Simulation summary

[HSE06-D3(BJ)//r²SCAN+rVV10 with a ωB97M-V cluster correction] β-Si3N4(0001) with 6.0 NH2 and 6.0 NH per nm², etch step (*N)2(*NH)SiF + FNO(g) → (*N)2SiF2 + *NH(NO) (FNO breaking the Si-N back bond (to *NH)), 1.50 nm² cell (remark: not checked against measurements): adsorption energy before reaction (negative if bound) = -0.13 eV, reaction energy (from the separated reactants to the product) = 0.81 eV
[RPBE//r²SCAN+rVV10] fluorinated anatase TiO2(001), with 4.7 terminal F per nm², etch step HCl(g) → Cl (on 1 Ti) + H (on 1 O) (HCl splitting its H-Cl bond, starting over Ti and O), 1.28 nm² supercell (remark: not checked against measurements): adsorption energy before reaction (negative if bound) = 0.40 eV, reaction energy (from the separated reactants to the product) = 0.25 eV
[ωB97M-V//r²SCAN+rVV10 with a CCSD(T) cluster correction] (111) face of silicon capped with hydrogen atoms, reaction SiCl2(g) + H* → SiHCl2* (insertion in a surface bond) at a surface Si atom, 1.15 nm² supercell (remark: not checked against measurements): adsorption energy before reaction (negative if bound) = -0.28 eV, reaction energy (from the separated reactants to the product) = -1.86 eV
[HSE06-D3(BJ)//r²SCAN+rVV10] Si(001)-(2×1):Cl with a single Ge atom directly beneath the reaction site, reaction SiH4(g) + Cl* → H* + SiH3Cl(g) (exchange with a surface group; the two bonds swap partners) at a surface Si atom, 2.36 nm² supercell (remark: not checked against measurements): adsorption energy before reaction (negative if bound) = -0.18 eV, reaction energy (from the separated reactants to the separated products) = 0.04 eV, reaction energy (from the separated reactants to the adsorbed products, before desorption) = 0.02 eV
[r²SCAN+rVV10] α-cristobalite SiO2(101) with 4.9 single silanols per nm², reaction O-HfBr3* + H2O → O-HfBr2(OH)* + HBr (co-reactant's ligand exchange; following O-H* + HfBr4 → O-HfBr3* + HBr; the grafted Hf is bonded to one O and one OH of the surface), 1.63 nm² cell (remark: not checked against measurements): adsorption energy before reaction (negative if bound) = -1.04 eV, reaction energy (from the separated reactants to the separated products) = 0.25 eV, reaction energy (from the separated reactants to the adsorbed products, before desorption) = -0.01 eV, desorption energy of the gaseous product = 0.26 eV
[rev-vdW-DF2//r²SCAN+rVV10] clean Ge(001)-(2×1), reaction SiH3CH3(g) → SiH2CH3* + H* (dissociative adsorption; SiH2CH3 goes to the Sn atom and H to the Ge atom) at neighbouring atoms of two dimers in one row (bare Ge and bare Sn), 2.56 nm² supercell (remark: not checked against measurements): adsorption energy before reaction (negative if bound) = -0.37 eV, reaction energy (from the separated reactants to the product) = -0.72 eV
[HSE06-D3(BJ)//r²SCAN+rVV10] fluorinated (111)-oriented slab of bixbyite In2O3 with 3.4 × 10¹⁴ fluorine atoms per cm², ligand transfer F* + SOCl2 → Cl* + SOFCl, which hands Cl to a top In atom (originally bonded to 3 O and 3 F), 1.78 nm² supercell (remark: not checked against measurements): adsorption energy before reaction (negative if bound) = -0.95 eV, reaction energy (from the separated reactants to the adsorbed products, before desorption) = 0.17 eV, reaction energy (from the separated reactants to the separated products, in the surface's lowest form found) = -0.59 eV
[r²SCAN+rVV10] clean Ge(001)-(2×1), reaction C2H2(g) → C2H2* (addition to dangling bonds; one C atom bonds to each site) at neighbouring atoms of two dimers in one row (bare Ge and bare Ge), 2.56 nm² supercell (remark: not checked against measurements): adsorption energy before reaction (negative if bound) = -0.53 eV, reaction energy (from the separated reactants to the product) = -0.26 eV
[r²SCAN+rVV10] bare Si(001)-2×1 surface with one C atom occupying the closest equivalent top-layer position that has no bond to the site, reaction SiH4(g) → SiH3* + H* (dissociative adsorption) at the two atoms of one dimer (bare Si and bare Si), 2.36 nm² supercell (remark: not checked against measurements): adsorption energy before reaction (negative if bound) = -0.39 eV, reaction energy (from the separated reactants to the product) = -2.30 eV
[RPBE//r²SCAN+rVV10] Ru(0001) surface, no adsorbates or surface termination groups, reaction SiMe3(NMe2) → SiMe3* + NMe2* (dissociative adsorption), 1.01 nm² supercell (remark: not checked against measurements): adsorption energy before reaction (negative if bound) = 0.72 eV, reaction energy (from the separated reactants to the product) = 0.26 eV